First-principles data

## CaCdH₂O₂F₂ (#6)
HISS results
remark: doubtful: it includes the strain energy of another functional's geometry
excess enthalpy over a mechanical mixture of Pmn21 CaHOF and Pmn21 CdHOF: -0.792 meV per atom